Crystal, Symmetry, Method, Remark, Wavenumber of the lowest-lying optical phonon at the Brillouin zone centre (negative if imaginary) [cm^-1]
LiK5Sb2, No. 166, PET-OMAD-S+D3(BJ) (machine-learned potential), -, 39.21
Ni5Si, Cmmm, r2SCAN, doubtful, 184.5